Relaxed structures from a DFT study of S on Ge's site at the perfect screw dislocation in Ge (Fd-3m)

They can include metastable forms and reference structures, such as a clean host or a free molecule. Learned potentials proposed many of the starting structures, and made any amorphous part.

The defect in the dipole's cell (Ge575S, charge +1, net moment 1 μB), relaxed in r2SCAN:
576
Lattice="21.2816 -19.7002 2.0054 20.7081 19.7002 -2.014 0 0 16.0607" pbc="T T T"
Ge 30.156 10.27 -0.963
Ge 13.865 6.904 -0.662
Ge 27.817 7.031 -0.705
Ge 13.867 9.363 -0.735
Ge 27.827 9.483 -0.732
Ge 16.184 10.205 -0.594
Ge 16.184 12.668 -0.578
Ge 25.485 13.592 -0.595
Ge 18.551 6.134 -0.483
Ge 25.506 6.19 -0.52
Ge 20.864 6.979 -0.462
Ge 20.855 9.438 -0.518
Ge 23.171 10.284 -0.549
Ge 23.166 12.745 -0.513
Ge 18.501 13.501 -0.489
Ge 25.512 3.731 -0.386
Ge 18.481 15.958 -0.372
Ge 18.585 3.677 -0.333
Ge 20.787 16.816 -0.336
Ge 20.73 19.271 -0.094
Ge 27.869 -0.394 0.038
Ge 16.449 0.376 -0.028
Ge 40.827 0.397 -0.039
Ge 14.191 -0.477 0.052
Ge 5.843 0.475 0.075
Ge 36.166 3.612 0.224
Ge 32.244 3.858 0.156
Ge 25.746 -3.671 0.417
Ge 14.114 -2.941 0.378
Ge 30.081 0.552 0.368
Ge 5.72 2.922 0.359
Ge 28.063 -2.825 0.561
Ge 8.052 3.671 0.622
Ge 11.835 -3.875 0.675
Ge 8.047 6.15 0.726
Ge 11.82 -6.294 0.763
Ge 30.454 -6.969 0.862
Ge 10.357 9.42 1.003
Ge 9.462 -6.972 1.1
Ge 10.36 6.953 1.087
Ge 31.262 7.166 1.07
Ge 31.302 9.577 1.052
Ge 32.767 -6.16 1.204
Ge 12.692 10.196 1.223
Ge 32.759 -3.676 1.29
Ge 28.946 6.31 1.319
Ge 26.667 10.299 1.322
Ge 7.066 -2.771 1.44
Ge 12.757 2.797 1.404
Ge 15.05 6.106 1.397
Ge 17.361 9.398 1.431
Ge 24.344 9.471 1.446
Ge 26.67 12.766 1.365
Ge 15.004 13.493 1.407
Ge 35.089 -2.916 1.512
Ge 28.77 3.886 1.462
Ge 17.37 6.939 1.495
Ge 24.344 7.011 1.495
Ge 19.679 10.237 1.486
Ge 19.671 12.695 1.514
Ge 21.984 13.541 1.516
Ge 4.752 -3.64 1.558
Ge 15.075 3.643 1.554
Ge 22.033 6.163 1.558
Ge 21.957 15.998 1.641
Ge 10.759 -0.568 1.673
Ge 19.757 2.851 1.712
Ge 26.561 2.914 1.681
Ge 22.059 3.704 1.7
Ge 34.981 -0.45 1.758
Ge 26.619 0.446 1.943
Ge 37.311 0.365 1.911
Ge 17.541 -0.457 2.042
Ge 24.365 -0.412 2.014
Ge 2.301 0.436 1.965
Ge 12.975 0.369 1.967
Ge 19.841 0.398 1.992
Ge 6.982 -0.337 2.105
Ge 20.047 -16.849 2.219
Ge 22.351 -15.988 2.265
Ge 22.228 -3.709 2.309
Ge 17.595 -2.914 2.282
Ge 37.246 2.81 2.256
Ge 22.321 -13.531 2.42
Ge 19.949 -7.009 2.441
Ge 15.288 -3.754 2.388
Ge 24.532 -2.856 2.355
Ge 4.548 3.74 2.37
Ge 17.658 -12.776 2.475
Ge 24.636 -12.688 2.501
Ge 17.645 -10.313 2.531
Ge 24.63 -10.228 2.54
Ge 19.962 -9.468 2.482
Ge 15.299 -6.21 2.53
Ge 22.263 -6.165 2.45
Ge 15.341 -13.628 2.579
Ge 26.949 -6.925 2.619
Ge 10.626 -2.89 2.621
Ge 26.946 -9.383 2.681
Ge 29.296 -3.653 2.69
Ge 32.242 3.938 2.693
Ge 12.964 -9.479 2.766
Ge 12.986 -7.032 2.759
Ge 29.285 -6.127 2.808
Ge 9.208 3.009 2.755
Ge 9.11 0.6 3.041
Ge 30.073 0.648 3.001
Ge 32.455 6.331 3.001
Ge 30.133 10.347 3.117
Ge 33.973 -7.048 3.209
Ge 8.293 -6.12 3.187
Ge 11.55 6.114 3.166
Ge 8.314 -3.648 3.288
Ge 31.606 -2.882 3.325
Ge 11.559 3.643 3.314
Ge 13.862 9.399 3.285
Ge 27.816 9.516 3.331
Ge 30.038 3.068 3.355
Ge 13.872 6.933 3.36
Ge 27.799 7.059 3.369
Ge 16.187 10.213 3.417
Ge 16.18 12.673 3.426
Ge 25.483 13.579 3.412
Ge 36.276 -3.743 3.519
Ge 18.545 6.125 3.53
Ge 25.491 6.211 3.518
Ge 20.853 9.43 3.496
Ge 23.17 10.275 3.467
Ge 23.166 12.734 3.499
Ge 18.498 13.508 3.523
Ge 38.591 -2.918 3.649
Ge 3.552 -2.84 3.623
Ge 16.267 2.816 3.624
Ge 20.86 6.971 3.553
Ge 18.481 15.967 3.637
Ge 18.58 3.666 3.683
Ge 25.46 3.754 3.68
Ge 20.786 16.819 3.679
Ge 23.183 2.888 3.757
Ge 38.547 -0.46 3.867
Ge 27.953 -0.335 3.901
Ge 33.932 0.416 3.874
Ge 40.847 0.397 3.942
Ge 20.712 19.273 3.939
Ge 3.391 -0.396 3.962
Ge 20.998 -0.428 4.034
Ge 16.312 0.369 3.995
Ge 23.278 0.432 4.01
Ge 13.993 -0.49 4.104
Ge 5.646 0.458 4.054
Ge 23.527 -16.811 4.247
Ge 18.856 -16.031 4.257
Ge 18.76 -3.735 4.308
Ge 21.065 -2.883 4.285
Ge 31.747 -0.562 4.279
Ge 36.032 3.659 4.311
Ge 21.153 -12.725 4.44
Ge 18.787 -6.193 4.443
Ge 25.737 -3.645 4.428
Ge 14.114 -2.937 4.394
Ge 5.721 2.921 4.372
Ge 33.686 2.858 4.356
Ge 18.839 -13.574 4.452
Ge 25.808 -13.504 4.511
Ge 21.138 -10.264 4.491
Ge 23.457 -9.421 4.533
Ge 16.473 -7.029 4.523
Ge 23.448 -6.959 4.484
Ge 28.052 -2.777 4.544
Ge 14.132 -12.775 4.648
Ge 16.474 -9.487 4.553
Ge 25.768 -6.112 4.58
Ge 28.129 -12.688 4.688
Ge 14.156 -10.32 4.708
Ge 28.126 -10.231 4.704
Ge 11.78 -3.679 4.655
Ge 7.997 3.86 4.675
Ge 11.774 -6.155 4.771
Ge 8.001 6.279 4.756
Ge 30.461 -6.986 4.881
Ge 30.455 -9.447 4.957
Ge 10.361 9.428 5.018
Ge 10.356 6.967 5.095
Ge 31.296 7.074 5.056
Ge 31.326 9.512 5.06
Ge 9.446 -6.907 5.166
Ge 32.815 -6.293 5.203
Ge 32.823 -3.871 5.263
Ge 28.999 6.196 5.327
Ge 12.69 10.211 5.268
Ge 7.08 -2.818 5.426
Ge 15.05 6.09 5.41
Ge 17.363 9.392 5.441
Ge 26.641 10.333 5.355
Ge 26.648 12.786 5.398
Ge 15.014 13.481 5.424
Ge 35.101 -2.922 5.519
Ge 12.771 2.758 5.453
Ge 28.949 3.719 5.465
Ge 17.37 6.931 5.51
Ge 24.332 7.018 5.528
Ge 24.332 9.477 5.474
Ge 19.682 10.235 5.499
Ge 19.676 12.696 5.523
Ge 21.993 13.543 5.528
Ge 4.76 -3.662 5.56
Ge 15.086 3.622 5.575
Ge 22.023 6.17 5.582
Ge 21.971 16.003 5.65
Ge 9.08 0.549 5.682
Ge 19.741 2.855 5.741
Ge 26.649 2.927 5.68
Ge 22.04 3.713 5.741
Ge 35.188 -0.447 5.778
Ge 37.452 0.373 5.927
Ge 26.811 0.476 5.925
Ge 17.535 -0.459 6.01
Ge 6.865 -0.388 5.969
Ge 24.499 -0.394 6.024
Ge 2.302 0.432 6.028
Ge 19.818 0.399 5.985
Ge 12.858 0.324 6.134
Ge 20.049 -16.85 6.223
Ge 37.268 2.818 6.236
Ge 22.356 -15.996 6.273
Ge 22.242 -3.693 6.328
Ge 17.586 -2.913 6.29
Ge 22.33 -13.537 6.433
Ge 15.282 -3.76 6.408
Ge 24.553 -2.84 6.381
Ge 4.551 3.738 6.38
Ge 17.655 -12.754 6.481
Ge 24.644 -12.694 6.516
Ge 17.647 -10.295 6.543
Ge 19.966 -9.456 6.499
Ge 19.957 -6.997 6.46
Ge 15.3 -6.216 6.537
Ge 22.273 -6.152 6.468
Ge 15.335 -13.588 6.59
Ge 24.631 -10.236 6.554
Ge 26.946 -6.954 6.625
Ge 9.209 2.874 6.619
Ge 32.476 3.656 6.612
Ge 12.969 -9.482 6.746
Ge 26.956 -9.42 6.688
Ge 12.977 -7.025 6.723
Ge 29.264 -3.665 6.671
Ge 29.269 -6.136 6.813
Ge 10.626 -3.018 6.79
Ge 31.719 -0.615 6.908
Ge 32.518 6.123 6.907
Ge 10.728 -0.609 7.067
Ge 30.157 10.28 7.128
Ge 8.266 -6.101 7.244
Ge 31.619 -3.025 7.193
Ge 11.528 6.108 7.173
Ge 33.973 -7.031 7.273
Ge 11.516 3.635 7.295
Ge 27.817 7.049 7.335
Ge 13.868 9.361 7.294
Ge 27.824 9.499 7.316
Ge 8.272 -3.638 7.357
Ge 30.195 2.901 7.422
Ge 13.865 6.903 7.368
Ge 16.188 10.196 7.427
Ge 16.192 12.652 7.434
Ge 25.481 13.596 7.449
Ge 36.288 -3.761 7.513
Ge 25.512 6.2 7.527
Ge 20.852 9.44 7.519
Ge 23.168 10.287 7.493
Ge 23.163 12.748 7.524
Ge 18.504 13.498 7.535
Ge 3.575 -2.844 7.628
Ge 18.55 6.137 7.553
Ge 20.863 6.981 7.579
Ge 18.491 15.955 7.645
Ge 38.595 -2.925 7.665
Ge 33.876 0.31 7.746
Ge 16.28 2.824 7.657
Ge 18.583 3.679 7.713
Ge 25.533 3.743 7.697
Ge 20.795 16.813 7.686
Ge 23.227 2.891 7.766
Ge 38.562 -0.472 7.912
Ge 20.742 19.268 7.921
Ge 3.535 -0.396 7.982
Ge 20.979 -0.425 8.026
Ge 27.85 -0.387 8.043
Ge 16.45 0.377 8.007
Ge 23.279 0.432 7.982
Ge 40.838 0.397 7.977
Ge 14.192 -0.477 8.087
Ge 5.851 0.467 8.103
Ge 23.528 -16.81 8.264
Ge 18.869 -16.02 8.257
Ge 18.754 -3.73 8.32
Ge 21.06 -2.879 8.297
Ge 30.07 0.559 8.3
Ge 36.101 3.629 8.318
Ge 21.156 -12.722 8.448
Ge 25.748 -3.666 8.444
Ge 14.116 -2.94 8.412
Ge 33.803 2.733 8.398
Ge 5.729 2.917 8.382
Ge 18.842 -13.565 8.453
Ge 25.811 -13.504 8.536
Ge 21.141 -10.264 8.502
Ge 23.459 -9.422 8.546
Ge 16.464 -7.032 8.541
Ge 23.449 -6.963 8.499
Ge 18.779 -6.19 8.457
Ge 14.141 -12.773 8.65
Ge 16.471 -9.492 8.571
Ge 25.77 -6.127 8.591
Ge 28.068 -2.817 8.582
Ge 8.057 3.669 8.647
Ge 14.142 -10.305 8.722
Ge 28.123 -10.214 8.75
Ge 11.835 -3.873 8.712
Ge 28.123 -12.667 8.756
Ge 11.822 -6.292 8.801
Ge 8.047 6.148 8.755
Ge 30.458 -6.974 8.89
Ge 30.46 -9.442 8.974
Ge 31.367 6.92 9.03
Ge 10.356 9.417 9.033
Ge 10.36 6.95 9.117
Ge 31.369 9.402 9.058
Ge 9.466 -6.963 9.174
Ge 32.774 -6.177 9.235
Ge 32.777 -3.697 9.317
Ge 28.999 6.279 9.319
Ge 12.692 10.189 9.255
Ge 12.751 2.796 9.436
Ge 29.053 3.863 9.425
Ge 15.046 6.106 9.428
Ge 26.67 10.296 9.37
Ge 26.669 12.764 9.407
Ge 15.021 13.445 9.428
Ge 35.124 -2.985 9.533
Ge 7.065 -2.773 9.487
Ge 17.365 6.942 9.528
Ge 24.354 7.012 9.541
Ge 17.356 9.402 9.464
Ge 24.345 9.472 9.487
Ge 19.673 10.241 9.519
Ge 19.666 12.698 9.546
Ge 21.978 13.545 9.55
Ge 4.749 -3.638 9.596
Ge 15.066 3.644 9.587
Ge 22.04 6.165 9.598
Ge 10.757 -0.568 9.71
Ge 35.057 -0.539 9.723
Ge 26.752 2.916 9.69
Ge 21.952 16.002 9.675
Ge 19.765 2.854 9.757
Ge 22.074 3.705 9.755
Ge 37.36 0.338 9.923
Ge 24.381 -0.4 10.045
Ge 2.311 0.436 9.987
Ge 12.973 0.368 10
Ge 19.843 0.399 10.029
Ge 26.644 0.45 9.972
Ge 17.541 -0.458 10.077
Ge 6.979 -0.338 10.143
Ge 20.061 -16.846 10.223
Ge 37.34 2.788 10.215
Ge 22.362 -15.984 10.282
Ge 22.235 -3.702 10.339
Ge 17.594 -2.916 10.315
Ge 22.321 -13.528 10.448
Ge 15.286 -3.762 10.421
Ge 24.542 -2.848 10.384
Ge 4.561 3.741 10.391
Ge 17.662 -12.767 10.493
Ge 24.636 -12.685 10.531
Ge 19.965 -9.464 10.512
Ge 19.952 -7.004 10.471
Ge 22.267 -6.16 10.481
Ge 15.343 -13.61 10.588
Ge 17.646 -10.306 10.558
Ge 24.632 -10.224 10.57
Ge 26.956 -6.919 10.647
Ge 15.299 -6.22 10.562
Ge 32.641 3.541 10.61
Ge 26.951 -9.379 10.711
Ge 29.316 -3.643 10.712
Ge 10.623 -2.892 10.657
Ge 12.983 -9.504 10.789
Ge 12.985 -7.052 10.79
Ge 29.297 -6.122 10.835
Ge 9.203 3.008 10.786
Ge 30.086 0.585 10.943
Ge 32.591 6.035 10.964
Ge 9.107 0.6 11.077
Ge 30.189 10.218 11.131
Ge 33.977 -7.058 11.243
Ge 8.296 -6.129 11.246
Ge 11.547 6.113 11.198
Ge 8.314 -3.652 11.338
Ge 11.552 3.642 11.345
Ge 13.859 9.398 11.32
Ge 31.644 -2.885 11.351
Ge 30.281 2.967 11.353
Ge 13.869 6.932 11.393
Ge 27.853 7.011 11.391
Ge 27.844 9.473 11.354
Ge 25.476 13.581 11.445
Ge 36.313 -3.81 11.527
Ge 25.531 6.192 11.544
Ge 20.847 9.433 11.527
Ge 16.185 10.21 11.455
Ge 23.163 10.279 11.499
Ge 16.179 12.668 11.47
Ge 23.159 12.738 11.532
Ge 18.54 6.128 11.562
Ge 20.855 6.974 11.583
Ge 18.495 13.507 11.559
Ge 38.609 -2.936 11.673
Ge 3.546 -2.837 11.658
Ge 16.258 2.813 11.653
Ge 18.567 3.668 11.712
Ge 25.586 3.734 11.695
Ge 18.477 15.965 11.678
Ge 20.781 16.82 11.716
Ge 23.265 2.887 11.781
Ge 38.584 -0.479 11.887
Ge 27.973 -0.356 11.922
Ge 34.06 0.222 11.862
Ge 3.386 -0.393 11.995
Ge 16.307 0.366 12.027
Ge 23.296 0.432 12.045
Ge 40.876 0.388 11.964
Ge 20.709 19.273 11.981
Ge 13.989 -0.496 12.135
Ge 21.01 -0.426 12.066
Ge 5.641 0.463 12.087
Ge 23.546 -16.81 12.26
Ge 18.921 -16.028 12.273
Ge 18.763 -3.738 12.339
Ge 21.07 -2.883 12.316
Ge 31.769 -0.536 12.287
S 34.029 2.602 12.291
Ge 36.218 3.604 12.282
Ge 14.11 -2.946 12.425
Ge 5.716 2.925 12.404
Ge 18.832 -13.574 12.477
Ge 25.81 -13.503 12.539
Ge 21.15 -12.724 12.472
Ge 21.137 -10.264 12.522
Ge 23.449 -6.959 12.513
Ge 18.786 -6.198 12.474
Ge 25.742 -3.648 12.455
Ge 16.477 -9.501 12.588
Ge 23.457 -9.421 12.563
Ge 16.472 -7.039 12.557
Ge 25.77 -6.114 12.61
Ge 28.062 -2.791 12.57
Ge 14.17 -12.796 12.658
Ge 28.13 -12.688 12.717
Ge 14.161 -10.338 12.745
Ge 28.126 -10.231 12.734
Ge 11.777 -3.695 12.685
Ge 7.994 3.86 12.707
Ge 11.778 -6.177 12.798
Ge 8 6.28 12.787
Ge 30.459 -6.99 12.912
Ge 30.454 -9.45 12.987
Ge 31.391 6.828 13.107
Ge 10.354 6.968 13.126
Ge 31.378 9.341 13.08
Ge 10.359 9.429 13.05
Ge 9.473 -6.996 13.185
Ge 32.811 -6.301 13.235
Ge 32.82 -3.881 13.302
Ge 12.687 10.212 13.301
Ge 15.047 6.089 13.441
Ge 29.039 6.139 13.362
Ge 26.651 10.315 13.367
Ge 26.653 12.772 13.415
Ge 35.134 -3.028 13.514
Ge 7.071 -2.807 13.458
Ge 12.764 2.758 13.483
Ge 29.136 3.669 13.514
Ge 17.365 6.934 13.543
Ge 24.342 7.01 13.541
Ge 17.359 9.396 13.479
Ge 24.337 9.47 13.492
Ge 19.677 10.238 13.531
Ge 15.007 13.481 13.469
Ge 4.754 -3.658 13.594
Ge 15.078 3.621 13.604
Ge 22.028 6.166 13.601
Ge 19.672 12.698 13.559
Ge 21.987 13.547 13.561
Ge 9.075 0.552 13.716
Ge 26.773 2.904 13.714
Ge 22.051 3.708 13.738
Ge 21.964 16.007 13.687
Ge 35.28 -0.595 13.797
Ge 19.746 2.852 13.751
Ge 17.534 -0.464 14.038
Ge 6.858 -0.38 14.004
Ge 37.502 0.341 13.951
Ge 19.817 0.396 14.01
Ge 26.85 0.456 13.966
Ge 24.521 -0.397 14.057
Ge 2.298 0.434 14.064
Ge 20.111 -16.857 14.23
Ge 12.855 0.323 14.162
Ge 22.397 -15.994 14.29
Ge 17.584 -2.92 14.319
Ge 37.385 2.791 14.268
Ge 15.279 -3.771 14.438
Ge 22.244 -3.699 14.358
Ge 24.559 -2.846 14.411
Ge 4.548 3.741 14.415
Ge 22.333 -13.537 14.462
Ge 17.634 -12.799 14.526
Ge 24.646 -12.692 14.545
Ge 19.954 -9.474 14.532
Ge 19.95 -7.01 14.491
Ge 22.269 -6.161 14.498
Ge 15.281 -13.629 14.644
Ge 17.63 -10.325 14.582
Ge 24.632 -10.234 14.584
Ge 15.295 -6.231 14.569
Ge 26.957 -9.419 14.719
Ge 26.946 -6.954 14.656
Ge 29.264 -3.664 14.704
Ge 9.204 2.876 14.654
Ge 12.972 -9.513 14.777
Ge 12.972 -7.048 14.755
Ge 29.269 -6.135 14.845
Ge 10.626 -3.021 14.815
Ge 31.708 -0.585 14.925
Ge 10.726 -0.612 15.094
Ge 8.271 -6.118 15.237
Ge 31.612 -3.002 15.218
Ge 11.528 6.109 15.204
Ge 32.471 6.137 15.215
Ge 33.966 -7.03 15.31
Ge 11.514 3.635 15.327
Ge 8.273 -3.65 15.366
Ge 34.12 2.604 15.476
Ge 36.276 -3.76 15.577
Ge 38.586 -2.926 15.709
Ge 3.568 -2.84 15.662
Ge 33.936 0.202 15.661
Ge 16.281 2.822 15.678
Ge 30.059 2.916 15.697
Ge 23.21 2.882 15.76
Ge 38.551 -0.475 15.977
Ge 3.527 -0.392 16.019
Ge 23.278 0.425 16.004
Ge 20.977 -0.431 16.05
Ge 23.526 -16.809 16.304
Ge 18.954 -16.028 16.254
Ge 18.751 -3.736 16.349
Ge 21.058 -2.886 16.325
Ge 18.848 -13.578 16.492
Ge 21.157 -12.723 16.479
Ge 21.141 -10.267 16.534
Ge 23.447 -6.967 16.53
Ge 18.774 -6.198 16.488
Ge 25.811 -13.502 16.566
Ge 16.459 -9.508 16.61
Ge 23.458 -9.424 16.576
Ge 16.458 -7.044 16.573
Ge 25.766 -6.132 16.623
Ge 14.094 -12.801 16.743
Ge 28.123 -12.665 16.786
Ge 14.126 -10.322 16.765
Ge 28.123 -10.212 16.781
Ge 30.459 -9.438 17.006
